Zn2GaPN4(1 0 0) surface in I-4, 8.9 Å slab; DFT-HSE06; electron affinity 5.05 eV
B3NPAs in Cm, (010) surface, 8.9 Å film; r2SCAN+D4; electron affinity 4.20 eV
ordered HgSe0.5Te0.5(1 0 0) surface in P-4m2, 20.2 Å slab; DFT-r2SCAN; electron affinity 5.01 eV
InSnSb(11-20) surface in P6_3mc, 6.4 Å slab; DFT-r2SCAN; electron affinity 3.98 eV
NaYTl2Cl6 in R-3, (11-20) surface, 11.3 Å film; TM; electron affinity 3.08 eV
AuAlS2 in C2/c, (001) surface, 14.6 Å film; HSE12s; electron affinity 3.89 eV
ordered AlP0.5As0.5(1 1 0) surface in I-42d, 7.9 Å slab; DFT-r2SCAN; electron affinity 4.19 eV
KNCO(11-20) surface in R3m, 10.4 Å slab; BLYP; electron affinity 0.86 eV